DFT results

Within transition-state theory on RPBE with r2SCAN+rVV10's prefactor, a single Pt atom adsorbed at the B step edge (triangular microfacet) of Ag(111) (remark: the same calculation in r2SCAN+rVV10 missed its lab check on barriers; the adatom is metastable, as it's lower once it enters or rearranges the surface; the prefactor is assumed, and may be tenfold off; only a scale, as the barrier is under 3 kT) is found to have an exchange-mediated step-descent rate per path, 25 °C of 9.8e+11 s⁻¹, an exchange-mediated step-descent rate per path, 100 °C of 1e+12 s⁻¹, an exchange-mediated step-descent rate per path, 250 °C of 1.1e+12 s⁻¹ and an exchange-mediated step-descent rate per path, 400 °C of 1.1e+12 s⁻¹. Within transition-state theory on r2SCAN+rVV10, an In monomer at a close-packed step on Pt(100) (remark: this method missed its lab check on barriers; the program warned about an electronic state; the prefactor is assumed, and may be tenfold off) is found to have an exchange-mediated step-descent rate per path, 25 °C of 0.0035 s⁻¹, an exchange-mediated step-descent rate per path, 100 °C of 3.7 s⁻¹, an exchange-mediated step-descent rate per path, 250 °C of 10000 s⁻¹ and an exchange-mediated step-descent rate per path, 400 °C of 840000 s⁻¹. Within transition-state theory on RPBE with r2SCAN+rVV10's prefactor, a single Bi atom adsorbed at the B step edge (triangular microfacet) of Au(111) (remark: the same calculation in r2SCAN+rVV10 missed its lab check on barriers; the prefactor is assumed, and may be tenfold off) is found to have an exchange-mediated step-descent rate per path, 25 °C of 1.2e+09 s⁻¹, an exchange-mediated step-descent rate per path, 100 °C of 5.3e+09 s⁻¹, an exchange-mediated step-descent rate per path, 250 °C of 2.8e+10 s⁻¹ and an exchange-mediated step-descent rate per path, 400 °C of 7e+10 s⁻¹. Within transition-state theory on r2SCAN+rVV10, a single Zr adatom at a close-packed step of Ir(100) (remark: this method missed its lab check on barriers; the prefactor is assumed, and may be tenfold off) is found to have an exchange-mediated step-descent rate per path, 25 °C of 6.5e-14 s⁻¹, an exchange-mediated step-descent rate per path, 100 °C of 9.1e-09 s⁻¹, an exchange-mediated step-descent rate per path, 250 °C of 0.0066 s⁻¹ and an exchange-mediated step-descent rate per path, 400 °C of 12 s⁻¹. a single Cr adatom at a close-packed step of Rh(100) was studied in transition-state theory on RPBE with PBEsol's prefactor (remark: the same calculation in r2SCAN+rVV10 missed its lab check on barriers; functionals disagree on its spin; the prefactor is assumed, and may be tenfold off), where its exchange-mediated step-descent rate per path, 25 °C equals 200 s⁻¹, its exchange-mediated step-descent rate per path, 100 °C equals 25000 s⁻¹, its exchange-mediated step-descent rate per path, 250 °C equals 5.9e+06 s⁻¹ and its exchange-mediated step-descent rate per path, 400 °C equals 1.2e+08 s⁻¹. a single Bi adatom at an A step (with a square microfacet) of Ti(0001) was studied in transition-state theory on RPBE with PBEsol's prefactor (remark: the same calculation in r2SCAN+rVV10 missed its lab check on barriers; the prefactor is assumed, and may be tenfold off), where its exchange-mediated step-descent rate per path, 25 °C equals 1.4e+06 s⁻¹, its exchange-mediated step-descent rate per path, 100 °C equals 2.1e+07 s⁻¹, its exchange-mediated step-descent rate per path, 250 °C equals 4.3e+08 s⁻¹ and its exchange-mediated step-descent rate per path, 400 °C equals 2.3e+09 s⁻¹.